Formula, Case, Theory, Remark, Result
α-cristobalite SiO2(101) with 4.9 single silanols per nm², "band of the O-H stretch of OH bonded to Ru and Si (one mode per cell) at the reacting site after the step O-H* + Ru(EtCp)(dmpd) → O-Ru(EtCp)* + Hdmpd (dmpd = 2,4-dimethylpentadienyl), 1.6 nm² cell", r2SCAN+rVV10, such values missed their lab check in r2SCAN+rVV10; the product may have lower forms, harmonic wavenumber 3793 cm-1; anharmonic wavenumber (Morse estimate) 3608 cm-1; harmonic wavenumber with D in place of H 2760 cm-1
(2×1)-reconstructed Si(100) surface with each dimer atom capped by a single H, "band of the antisymmetric Ru-C stretch of CH bonded to two C and Ru (mixed with the skeletal bend at CH bonded to two C and Ru; one mode per cell) at the reacting site after the step Si-H* + RuCp2 → Si-Ru(C5H5)* + CpH, cell covering 1.2 square nanometres", r2SCAN+rVV10, the product may have lower forms, harmonic wavenumber 385 cm-1; harmonic wavenumber with D in place of H 364 cm-1
"hydroxylated monoclinic HfO2(-111), with 2.3 terminal OH and 2.3 bridging OH per nm²", "band of the bend of OH bonded to two Hf (the 2nd highest in wavenumber of 5 such; one mode per cell) at the reacting site after the step O-HfCl3* + H2O → O-HfCl2(OH)* + HCl (earlier: HfCl4 binds at O-H and loses Cl as HCl), 1.3 nm² cell", DFT-PBEsol, such values missed their lab check in r2SCAN+rVV10; the product may have lower forms, harmonic wavenumber 735 cm-1
"NH2/NH-terminated β-Si3N4(0001) (6.0 NH2 nm⁻², 6.0 NH nm⁻²)", "band of the antisymmetric deformation of CH3 bonded to C (2 modes per cell) at the reacting site after the step N-H* + Si(nPr)Cl3 → N-Si(nPr)Cl2* + HCl, cell covering 1.5 square nanometres", r2SCAN+rVV10, such values missed their lab check in r2SCAN+rVV10; the product may have lower forms, harmonic wavenumber (intensity-weighted mean) 1484 cm-1; harmonic wavenumber with D in place of H 1065 cm-1